Calculated properties

At the r2SCAN level, a Ga atom (bonded to 4 O; 3.76 Å from the defect) at an O vacancy (charge +2; the missing O was bonded to 3 Ga; nearest metals Ga at 2.2 Å, Ga at 2.6 Å, Ga at 2.6 Å, Ga at 3.1 Å and Ga at 3.2 Å) in amorphous In-Ga oxide (In:Ga = 1:2) (remark: not checked against measurements; a learned potential made the glass; includes a lasting rearrangement of the glass; without the cell's charged background, about 0.2 eV higher per unit of positive charge; with the core hole its sign may differ) shows an initial-state Ga 1s binding-energy shift (relative to its element's mean in the defect-free film) of -0.03 eV and an initial-state Ga 1s binding-energy shift (relative to the same atom without the defect) of 0.23 eV.
At the r2SCAN+rVV10//rev-vdW-DF2 level, the loss of one H atom from adsorbed CH₃CHCHC to the Co/Si-terminated CoSi₂(110) surface, leaving CH₃CCHC* and H* (remark: not checked against measurements) shows a reaction energy (each species adsorbed separately) of 0.12 eV.
At the optB88-vdW on rev-vdW-DF2 geometries level, an ordered monolayer of the carboxylic acid C8H8O2 (R-COOH → RCOO* + H*, R = benzyl, H* on a surface anion) on adsorbate-free GaN(101̄0) (remark: this kind of calculation missed its lab check) shows a packing density with the lowest energy per molecule (out of 2.43, 3.04 and 4.06) of 2.43 molecules/nm².
According to LDA, wurtzite AlN with Y on 25% of the cation sites, with the dopants confined to every second basal plane (stress-free, Al36Y12N48 cell, lowest unconstrained path found for polarization reversal in 48 formula units) (remark: not checked against measurements) has a switching barrier of 63.3 meV per formula unit.
At the HSE06+D3(BJ) level, W_Hf near the amorphous HfO₂/WSe₂ monolayer heterointerface (1.8 Å from interface 1 in a-HfO₂, coordinated by 5 O) (remark: one site in one model; one charge is only metastable; includes a wider rearrangement of the stack; not converged with the cell's size; this method missed its lab check) shows a transition level above valence band of amorphous HfO2 (0/-2) of 4.15 eV, a transition level below conduction band of amorphous HfO2 (0/-2) of 1.40 eV, a transition level above valence band of monolayer WSe2 (-1/-2) of 1.76 eV, a transition level below conduction band of monolayer WSe2 (-1/-2) of -0.01 eV, a transition level above valence band of amorphous HfO2 (-1/-2) of 4.11 eV and a transition level below conduction band of amorphous HfO2 (-1/-2) of 1.44 eV.
According to PBEsol ΔSCF on r2SCAN+rVV10 geometries, a surface Hf atom (bonded to 5 O, and to F of the adsorbate; 0.9 Å below the adsorbate-free surface's top heavy atom; one of 3 alike) beside reacted ClF3 (split into ClF (on O) and 2 × F (on Hf)) on bare monoclinic HfO2(001) (coverage 0.95 per nm²) (remark: its lab check passed, but had no case like this; the surface is metastable, as it has a lower form; its calibration, in a metal, may not carry over; other products may be lower; less sure for a transition metal in a compound) has a core-level Hf 4f7/2 binding energy (from the vacuum level of the adsorbate-free surface, calibrated to one measured line) of 21.95 eV.
According to ωB97M-V/SMD//B3LYP-D4 with 12 explicit outer waters and a learned potential's vibrations, the aqueous conversion of [Cd(C2H7NO)2(H2O)2]²⁺ (octahedral, singlet, ligand bound by 2 alcohol OH and 2 amine N, protonated at coordinated alcohol O ×2) to [Cd(C2H7NO)2(H2O)3]²⁺ (octahedral, singlet, ligand bound by 1 alcohol OH and 2 amine N, protonated at alcohol O and coordinated alcohol O) (balanced by liquid water; ligand, in any protonation state: ethanolamine) (remark: not checked against measurements; unsure by about 10 kJ/mol) has a standard Gibbs energy change at 25 °C of 16.0 kJ/mol.
At the harmonic transition-state theory on r2SCAN+rVV10//rev-vdW-DF2 level, the reaction CC(O)CC(CF3)O* → CCCC(CF3)O* + O* on Al/Cu-terminated θ-CuAl2(101) (remark: the same calculation in rev-vdW-DF2 missed its lab check on barriers; the surface itself rearranges) shows a log10 of the forward rate constant in s⁻¹ (200 °C) of 1.5, a log10 of the forward rate constant in s⁻¹ (300 °C) of 3.6, a log10 of the forward rate constant in s⁻¹ (400 °C) of 5.1 and a log10 of the backward rate constant in s⁻¹ (300 °C, per site at unit coverages) of -5.6.
According to r2SCAN+rVV10//rev-vdW-DF2, C₂H₅* → CH₃* + CH₂* on Al-terminated Ni₂Al₃(101̄1) (remark: not checked against measurements) has a reaction energy (each species adsorbed separately) of -0.44 eV.
According to HSE06, Nb on As's site in As2Se3 (C2/m) (on the 4i site with 6 Se neighbours at a mean 2.68 Å) (remark: a charge may not be stable; this method missed its lab check on levels) has an emission width at 300 K (hole capture at charge +1) of 0.29 eV.
According to HSE06 (relaxed in HSE06), the Cl_O defect in a-In-Ga-Zn-O with a cation ratio of In:Ga:Zn = 4:2:3 (on the oxygen site formerly bound to gallium at 1.82 Å, zinc at 1.97 and 2.02 Å and indium at 2.26 Å) (remark: a learned potential made the glass; not checked against measurements; one site in one model; includes a lasting rearrangement of the glass) has a Fermi level, counted upwards from the conduction band minimum, at which the ion takes two electrons and parts into a neutral O vacancy and a distant ion (charge +1) of 0.22 eV.
At the DD-PBE0 on HSE06 geometries level, Cd on Si's site in 4H-SiC (P63mc) (4H polytype, charge -1, spin 1/2, on the hexagonal site of Si, about C1 symmetry, nucleus: C with 4 Si at 1.87 to 1.89 Å, 2.87 Å from the atom with the most spin, mean of 2 alike) shows an isotropic ¹³C hyperfine coupling a of 8.55 MHz, an axial ¹³C hyperfine coupling b (A∥ = a + 2b) of 3.61 MHz and a net spin on the atom (in its Voronoi cell) of 0.032 electrons.